Formula & Space group & System & Method & Ionization energy [eV] \\
\hline
trigonal PdPt2Se6 & P-31m, trigonal & ultrathin sheet, 2-layer stack & PBEsol & 5.0 \\